With r2SCAN, we obtain for Zr5Ge3B [P63/mcm] a 400–700 nm absorption cross section per volume of a sphere in water in the small-particle limit of 11 μm²/μm³ and a 700–1350 nm absorption cross section per volume of a sphere in water in the small-particle limit of 5.7 μm²/μm³.
Calculations on Al6CoGa2 [P-62m] with r2SCAN yield a 400–700 nm absorption cross section per volume of a sphere in water in the small-particle limit of 6.0 μm²/μm³ and a 700–1350 nm absorption cross section per volume of a sphere in water in the small-particle limit of 2.8 μm²/μm³.
With r2SCAN, we obtain for Sr3AuIn3Ge2 [P-62m] a 400–700 nm absorption cross section per volume of a sphere in water in the small-particle limit of 15 μm²/μm³ and a 700–1350 nm absorption cross section per volume of a sphere in water in the small-particle limit of 3.3 μm²/μm³.
With r2SCAN, we obtain for Cu2MnNi [P4/mmm] a 400–700 nm absorption cross section per volume of a sphere in water in the small-particle limit of 16 μm²/μm³ and a 700–1350 nm absorption cross section per volume of a sphere in water in the small-particle limit of 4.2 μm²/μm³.
With r2SCAN, we obtain for NiPTe [Pmn21] a 400–700 nm absorption cross section per volume of a sphere in water in the small-particle limit of 12 μm²/μm³ and a 700–1350 nm absorption cross section per volume of a sphere in water in the small-particle limit of 5.3 μm²/μm³.
Calculations on MgZrZn2 [P4/mmm] with r2SCAN yield a 400–700 nm absorption cross section per volume of a sphere in water in the small-particle limit of 12 μm²/μm³ and a 700–1350 nm absorption cross section per volume of a sphere in water in the small-particle limit of 7.0 μm²/μm³.
Calculations on Co2Y [P6/mmm] with r2SCAN yield a 400–700 nm absorption cross section per volume of a sphere in water in the small-particle limit of 11 μm²/μm³ and a 700–1350 nm absorption cross section per volume of a sphere in water in the small-particle limit of 4.0 μm²/μm³.
With r2SCAN, we obtain for Ag2Au5Pd5 [C2/m] a 400–700 nm absorption cross section per volume of a sphere in water in the small-particle limit of 20 μm²/μm³ and a 700–1350 nm absorption cross section per volume of a sphere in water in the small-particle limit of 5.4 μm²/μm³.
Calculations on Ag4Au3Ga2 [C2/m] with r2SCAN yield a 400–700 nm absorption cross section per volume of a sphere in water in the small-particle limit of 20 μm²/μm³ and a 700–1350 nm absorption cross section per volume of a sphere in water in the small-particle limit of 2.2 μm²/μm³.
With r2SCAN, we obtain for La4Cu3Zn [Pmm2] a 400–700 nm absorption cross section per volume of a sphere in water in the small-particle limit of 23 μm²/μm³ and a 700–1350 nm absorption cross section per volume of a sphere in water in the small-particle limit of 4.5 μm²/μm³.
With r²SCAN+rVV10, we obtain for La2Pt2Te [I4/mmm] a 400–700 nm absorption cross section per volume of a sphere in water in the small-particle limit of 14 μm²/μm³ and a 700–1350 nm absorption cross section per volume of a sphere in water in the small-particle limit of 4.3 μm²/μm³.
Calculations on Cu4Sc3Sn2 [P-62m] with r2SCAN yield a 400–700 nm absorption cross section per volume of a sphere in water in the small-particle limit of 17 μm²/μm³ and a 700–1350 nm absorption cross section per volume of a sphere in water in the small-particle limit of 6.3 μm²/μm³.
Calculations on Cr3SiTi2 [R-3m] with r2SCAN yield a 400–700 nm absorption cross section per volume of a sphere in water in the small-particle limit of 11 μm²/μm³ and a 700–1350 nm absorption cross section per volume of a sphere in water in the small-particle limit of 3.6 μm²/μm³.
Calculations on Ag2CuZn6 [Cmmm] with r2SCAN yield a 400–700 nm absorption cross section per volume of a sphere in water in the small-particle limit of 13 μm²/μm³ and a 700–1350 nm absorption cross section per volume of a sphere in water in the small-particle limit of 2.1 μm²/μm³.
With r2SCAN, we obtain for AgZn17Zr [R3m] a 400–700 nm absorption cross section per volume of a sphere in water in the small-particle limit of 8.5 μm²/μm³ and a 700–1350 nm absorption cross section per volume of a sphere in water in the small-particle limit of 3.1 μm²/μm³.
Calculations on Nb2Ni2Zn [P4/mbm] with r2SCAN yield a 400–700 nm absorption cross section per volume of a sphere in water in the small-particle limit of 10 μm²/μm³ and a 700–1350 nm absorption cross section per volume of a sphere in water in the small-particle limit of 3.8 μm²/μm³.
With r2SCAN, we obtain for Ag2AuY3 [P-3m1] a 400–700 nm absorption cross section per volume of a sphere in water in the small-particle limit of 33 μm²/μm³ and a 700–1350 nm absorption cross section per volume of a sphere in water in the small-particle limit of 7.0 μm²/μm³.
With r2SCAN, we obtain for Mg4N8Ta3Ti [R-3m] a 400–700 nm absorption cross section per volume of a sphere in water in the small-particle limit of 6.2 μm²/μm³ and a 700–1350 nm absorption cross section per volume of a sphere in water in the small-particle limit of 23 μm²/μm³.
With r²SCAN+rVV10, we obtain for BiCCa2La [P4/mmm] a 400–700 nm absorption cross section per volume of a sphere in water in the small-particle limit of 9.1 μm²/μm³ and a 700–1350 nm absorption cross section per volume of a sphere in water in the small-particle limit of 5.2 μm²/μm³.
With r2SCAN, we obtain for Ag2Ca5Sn5 [C2/m] a 400–700 nm absorption cross section per volume of a sphere in water in the small-particle limit of 14 μm²/μm³ and a 700–1350 nm absorption cross section per volume of a sphere in water in the small-particle limit of 8.3 μm²/μm³.
Calculations on Al2AuPd8 [C2/m] with r2SCAN yield a 400–700 nm absorption cross section per volume of a sphere in water in the small-particle limit of 20 μm²/μm³ and a 700–1350 nm absorption cross section per volume of a sphere in water in the small-particle limit of 4.4 μm²/μm³.
With r2SCAN, we obtain for GePd5Sc [P4/mmm] a 400–700 nm absorption cross section per volume of a sphere in water in the small-particle limit of 12 μm²/μm³ and a 700–1350 nm absorption cross section per volume of a sphere in water in the small-particle limit of 3.1 μm²/μm³.
Calculations on Ba3Rh7Si2 [R-3m] with r2SCAN yield a 400–700 nm absorption cross section per volume of a sphere in water in the small-particle limit of 18 μm²/μm³ and a 700–1350 nm absorption cross section per volume of a sphere in water in the small-particle limit of 4.8 μm²/μm³.
Calculations on La3Ag3Au2 [P-62m] with r2SCAN yield a 400–700 nm absorption cross section per volume of a sphere in water in the small-particle limit of 27 μm²/μm³ and a 700–1350 nm absorption cross section per volume of a sphere in water in the small-particle limit of 7.0 μm²/μm³.